* Hf₂VW [Fm-3m], same cell size and shape as Nb₂VW: optPBE-vdW magnetization M 0.56 μ_B/atom
* SrCuO₆I [P312]: HISS calculated E_gap 3.47 eV
* LiCuIn₂Te₃Se [Cm]: SCAN (remark: doubtful: it includes the strain energy of another functional's geometry) mixing enthalpy with respect to I-42m LiCuIn₂Te₄ and I-42m LiCuIn₂Se₄ 6.978 meV per atom
* RaSrMgMoO₆ [F-43m], same cell size and shape as BaSrMgMoO₆: r²SCANh calculated direct band gap 3.377 eV
* Sn3S2Se2Te2 [P3m1]: rev-vdW-DF2 D(E) averaged from about 0.2 eV below to about 0.2 eV above E_F 0.317 states/eV per atom
* Hf₃Se₂S₃Te [P1]: HSE06+D3 V/N 25.4 Å³/atom
* Na3In3SeS5 [P31m]: DD-r²SCANH calculated direct band gap 3.485 eV
* PtAu2Zn [P4mm], on the lattice of NiAu2Zn: DFT-LDA D(E) averaged from about 0.2 eV below to about 0.2 eV above E_F 0.266 states/eV per atom, average Fermi velocity 9.800 10⁵ m/s